Computed values

With DFT (r2SCAN), we obtain for InVSe2 (P-6m2) a density of states within about 0.2 eV of the Fermi level of 0.553 states/eV per atom and a mean Fermi velocity of 3.577 10⁵ m/s.

Calculations on ZnSiAs2 (R3m) (+1% biaxial strain in the (11-20) plane) with DFT (r2SCAN) yield a density of states within about 0.2 eV of the Fermi level of 0.102 states/eV per atom, an energy relative to the unstrained cell of 1.619 meV/atom and a mean in-plane stress, positive in tension of 1.213 GPa.

With DFT-PBEsol, we obtain for Sn3TeSeI2 (Cm) a shear modulus (Hill average) of 10.36 GPa, a Young's modulus (Hill average) of 26.30 GPa, a highest zone-centre vibration of the computed cell of 148.5 cm⁻¹, an energy of mixing from Sn3Se2I2 and Sn3Te2I2 in the C2/m structure of 1.926 meV/atom, a Poisson's ratio (Hill average) of 0.270 and a longitudinal speed of sound in a polycrystal of 2.421 km/s.

Calculations on CoPdNi2N (P4/mmm) with DFT-PBEsol yield a bulk modulus of 239 GPa.

With DFT (r2SCAN), we obtain for PdPtNi2GeSi (P4mm) a volume of 13.0 Å³ per atom.

With AM05, we obtain for CsMgAgS2 (Cmme) (+3% biaxial strain in the (010) plane) a volume of 28.4 Å³ per atom.

Calculations on In3NAs2 (P3m1) (-3% uniaxial strain along [0001]) with DFT-PBEsol yield a density of states within about 0.2 eV of the Fermi level of 0.117 states/eV per atom, an energy relative to the unstrained cell of 7.080 meV/atom and a uniaxial stress, positive in tension of -3.085 GPa.

With hybrid DFT (HSE06), we obtain for NaMgAsO4 (I-4) (at 20 GPa) a calculated smallest direct gap of 6.397 eV.

Calculations on Ba3CdN2O (P4/mmm) with DFT-PBEsol (remark: doubtful: the gap is so narrow that the bands may be inverted) yield a mean electron effective mass of 0.46 electron masses.

Calculations on TaRh2Al (P4/mmm) with PET-OMat-S (machine-learned potential) yield a formation energy of -0.80 eV per atom.

With v2-sregTM, we obtain for Na3ClBr2 (P-3m1) (at 0.5 GPa) a calculated band gap of 4.59 eV.

With MACE-MPA-0 (machine-learned potential), we obtain for K2AuBr3Cl (Amm2) a volume of 35.4 Å³ per atom.

With DFT-PBEsol, we obtain for K2CsNbO4 (I-4) (remark: doubtful) a hole mass (harmonic mean over directions) of 3.710 m_e.

With WC, we obtain for MgY2Cu (P4mm) a density of states within about 0.2 eV of the Fermi level of 1.319 states/eV per atom and a mean Fermi velocity of 2.905 10⁵ m/s.

With PET-OMat-S (machine-learned potential), we obtain for Ta2Fe3Ni (R-3m) an elastic constant C44 of 79.91 GPa, a Poisson's ratio (Hill average) of 0.282, a longitudinal speed of sound in a polycrystal of 4.940 km/s, a transverse speed of sound in a polycrystal of 2.723 km/s and an elastic Debye temperature of 384.0 K.

With SCAN+rVV10, we obtain for La4Pt2Zn3Ag3 (Fmm2) a volume of 22.9 Å³ per atom.

Calculations on ordered InP0.4As0.6 (R3m) with DFT-PBEsol yield a bulk modulus of 60 GPa.

With DFT (r2SCAN), we obtain for BaPdGe2 (R-3m) a resistivity from phonons at 300 K (in the basal plane) of 32.44 μΩ cm, a resistivity from phonons at 300 K (along c) of 60.53 μΩ cm, an electron-phonon coupling constant λ of 0.473 and an electrons' mean free path at 300 K of 6.426 nm.

With hybrid DFT (HSE06), we obtain for TiZnGe (P-6m2) (remark: doubtful: it relaxed to a cell whose proportions differ from the given one's by over 8%) a formation energy of -0.18 eV per atom.

Calculations on In4Bi (P-3m1) (+1.6% uniaxial strain along [1-100], other dimensions held) with DFT (LDA) yield a density of states within about 0.2 eV of the Fermi level of 0.417 states/eV per atom, an energy relative to the unstrained cell of 1.227 meV/atom and a uniaxial stress, positive in tension of 0.929 GPa.

With DFT (r2SCAN), we obtain for HfZn3 (Pm-3m) a density of states within about 0.2 eV of the Fermi level of 0.585 states/eV per atom and a mean Fermi velocity of 5.033 10⁵ m/s.

Calculations on Heusler TaNi2Al (on the lattice of HfNi2Al) with DFT-PBEsol yield a density of states within about 0.2 eV of the Fermi level of 0.618 states/eV per atom, a mean Fermi velocity of 3.406 10⁵ m/s, a largest spin moment on one atom of 0.000 μB, a Drude plasma energy (mean over directions) of 4.004 eV and a resistivity times mean free path, ρλ (mean over directions) of 12.25 10⁻¹⁶ Ω m².

Calculations on Ag2ZnSnS4 (Pc) (+0.75% biaxial strain in the (001) plane) with PET-MAD-S 1.6 (machine-learned potential) yield an energy relative to the unstrained cell of 0.634 meV/atom and a mean in-plane stress, positive in tension of 0.569 GPa.

With DFT (r2SCAN), we obtain for Ba3SrHf2Se4S4 (P1) a volume of 32.2 Å³ per atom.

Calculations on Sr4As2HBr (R-3m) with rSCAN yield a calculated band gap of 1.76 eV.

Calculations on LaZrCo2Ge2 (P-3m1) with hybrid DFT (HSE06) yield a formation energy of -0.51 eV per atom.

With DFT (LDA), we obtain for YScCSe (P-6m2) a calculated band gap of 0.00 eV.

With hybrid DFT (HSE06), we obtain for Ti3Co (Immm) (+3% shear strain between [100] and [001]) a lowest optical phonon at the zone centre (negative if imaginary) of 156.7 cm⁻¹.

With DFT (r2SCAN), we obtain for Nb4V2C3 (P31m) a formation energy of -0.56 eV per atom.

With PET-OMat-S (machine-learned potential), we obtain for Ga2Al4N5P (P3m1) (+2.25% biaxial strain in the (11-20) plane, other dimensions held) a lowest optical phonon at the zone centre (negative if imaginary) of 73.52 cm⁻¹.

Calculations on chalcopyrite MgSiAs2 (I-42d) (-3% biaxial strain in the (001) plane) with hybrid DFT (HSE06) yield a lowest optical phonon at the zone centre (negative if imaginary) of 77.54 cm⁻¹.

Calculations on Sn5PbAs6 (Cm) with HSE06+D3(BJ) yield a formation energy of -0.02 eV per atom.